amorphous gallium-zinc oxide (1:2 Ga:Zn), Ga atom (bonded to 4 O; 3.46 Å from the defect) at an O vacancy (charge 0; the missing O was bonded to 1 Ga and 2 Zn; nearest metals Zn at 1.4 Å, Ga at 1.5 Å, Zn at 2.2 Å, Ga at 3.2 Å and Ga at 3.5 Å)
functional: r2SCAN
remark: such values missed their lab check; a learned potential made the glass
⁷¹Ga QCC (C_Q): -9.9 MHz
asymmetry parameter of the nuclear quadrupole interaction: 0.74

amorphous InGaZnO4 of low density (4.75 g/cm³), Ga atom (bonded to 4 O at 1.84 to 1.90 Å), defect-free, quenched sample 5
functional: LAK on r2SCAN geometries
remark: such values missed their lab check; a learned potential made the glass
⁷¹Ga QCC (C_Q): 22.5 MHz

a-InGaZnO (In:Ga:Zn = 1:3:6), Ga atom (bonded to 5 O; to 4 O without the defect; 2.67 Å from the defect) at interstitial H (charge -1; as a hydroxyl; nearest metals Zn at 2.4 Å, Zn at 2.4 Å, Zn at 2.6 Å, Ga at 2.7 Å and Ga at 2.8 Å)
functional: LAK on r2SCAN geometries
remark: such values missed their lab check; a learned potential made the glass; metals trap two of the electrons, and in HSE06 such forms are almost never as stable as charge +1; includes a lasting rearrangement of the glass
⁷¹Ga QCC (C_Q): -15.9 MHz

a-InGaZnO (In:Ga:Zn = 2:2:1), Ga atom (bonded to 5 O at 1.87 to 1.97 Å), non-defective cell, melt-quench realization 6
functional: r2SCAN
remark: such values missed their lab check; a learned potential made the glass
⁷¹Ga QCC (C_Q): 16.2 MHz
asymmetry parameter of the nuclear quadrupole interaction: 0.20

Ga$_2$O$_3$ (amorphous), Ga atom (bonded to 5 O; 1.98 Å from the defect) at an O vacancy holding one H (charge +1; as H on metal; the missing O was bonded to 3 Ga; nearest metals Ga at 1.8 Å, Ga at 2.0 Å, Ga at 2.3 Å, Ga at 3.1 Å and Ga at 3.2 Å)
functional: LAK on r2SCAN geometries
remark: such values missed their lab check; a learned potential made the glass
⁷¹Ga QCC (C_Q): -27.5 MHz

a-InGaZnO (In:Ga:Zn = 1:2:1), Ga atom (bonded to 5 O; to 4 O without the defect; 3.77 Å from the defect) at interstitial H (charge -1; as H on metal; nearest metals Ga at 1.6 Å, Zn at 2.1 Å, Ga at 2.7 Å, Ga at 3.1 Å and Ga at 3.2 Å)
functional: HSE06 on r2SCAN geometries
remark: such values missed their lab check; a learned potential made the glass; usually not the lowest form at this charge; includes a lasting rearrangement of the glass
⁷¹Ga QCC (C_Q): 14.6 MHz

a-InGaZnO (In:Ga:Zn = 5:1:6), Ga atom (bonded to 4 O at 1.80 to 1.92 Å), non-defective cell, melt-quench realization 4
functional: HSE06 on r2SCAN geometries
remark: such values missed their lab check; a learned potential made the glass
⁷¹Ga QCC (C_Q): 23.2 MHz

amorphous In-Ga oxide (In:Ga = 1:2), Ga atom (bonded to 4 O at 1.80 to 1.88 Å), defect-free, quenched sample 2
functional: HSE06 on r2SCAN geometries
remark: such values missed their lab check; a learned potential made the glass; the sign means little, as η is near 1
⁷¹Ga QCC (C_Q): -12.5 MHz

amorphous In-Ga-Zn oxide (In:Ga:Zn = 5:1:3), Ga atom (neighbours O at 1.80, 1.81, 1.82 and 1.96 Å; nearest metal Ga at 3.02 Å; 2.63 Å from the defect) at interstitial H (charge +1; as a hydroxyl; nearest metals Zn at 2.4 Å, In at 2.6 Å, Ga at 2.6 Å, In at 2.8 Å and In at 3.1 Å)
functional: LAK on r2SCAN geometries
remark: such values missed their lab check; a learned potential made the glass
⁷¹Ga QCC (C_Q): 26.4 MHz
asymmetry parameter of the nuclear quadrupole interaction: 0.24

a-InGaZnO (In:Ga:Zn = 4:1:1), Ga atom (bonded to 4 O at 1.82 to 1.92 Å), non-defective cell, melt-quench realization 3
functional: r2SCAN
remark: such values missed their lab check; a learned potential made the glass
⁷¹Ga QCC (C_Q): -13.5 MHz
asymmetry parameter of the nuclear quadrupole interaction: 0.85

amorphous indium-gallium oxide (1:5 In:Ga), Ga atom (bonded to 5 O at 1.92 to 2.03 Å), non-defective cell, melt-quench realization 1
functional: r2SCAN
remark: such values missed their lab check; a learned potential made the glass
⁷¹Ga QCC (C_Q): 19.6 MHz
asymmetry parameter of the nuclear quadrupole interaction: 0.73

a-InGaZnO (In:Ga:Zn = 1:3:2), Ga atom (bonded to 4 O; 3.34 Å from the defect) at interstitial H (charge +1; as a hydroxyl; nearest metals Zn at 2.5 Å, In at 2.7 Å, Zn at 2.8 Å, Ga at 3.0 Å and Zn at 3.0 Å)
functional: r2SCAN
remark: such values missed their lab check; a learned potential made the glass
⁷¹Ga QCC (C_Q): 24.9 MHz
asymmetry parameter of the nuclear quadrupole interaction: 0.25

amorphous indium-gallium oxide (3:1 In:Ga), Ga atom (bonded to 4 O; 3.33 Å from the defect) at an O vacancy (charge 0; the missing O was bonded to 2 In and 2 Ga; nearest metals Ga at 1.8 Å, In at 1.9 Å, Ga at 2.2 Å, In at 2.7 Å and Ga at 3.3 Å)
functional: LAK on r2SCAN geometries
remark: such values missed their lab check; a learned potential made the glass; it may ionize in a larger cell
⁷¹Ga QCC (C_Q): -10.5 MHz

amorphous indium-gallium oxide (1:1 In:Ga), Ga atom (neighbours O at 1.84, 1.89, 1.95 and 1.97 Å; H at 1.64 Å; nearest metal Ga at 2.94 Å; 1.64 Å from the defect) at interstitial H (charge -1; as H on metal; nearest metals Ga at 1.6 Å, In at 1.8 Å, Ga at 3.3 Å, In at 3.3 Å and In at 3.5 Å)
functional: r2SCAN
remark: such values missed their lab check; a learned potential made the glass; usually not the lowest form at this charge; includes a lasting rearrangement of the glass
⁷¹Ga QCC (C_Q): 23.9 MHz
asymmetry parameter of the nuclear quadrupole interaction: 0.36

a-InGaZnO (In:Ga:Zn = 1:4:1), Ga atom (bonded to 6 O; 3.86 Å from the defect) at interstitial H (charge -1; as a hydroxyl; nearest metals Ga at 2.4 Å, Zn at 2.5 Å, Zn at 2.5 Å, Ga at 2.8 Å and In at 3.0 Å)
functional: LAK on r2SCAN geometries
remark: such values missed their lab check; a learned potential made the glass; it may ionize in a larger cell; metals trap two of the electrons, and in HSE06 such forms are almost never as stable as charge +1
⁷¹Ga QCC (C_Q): -7.7 MHz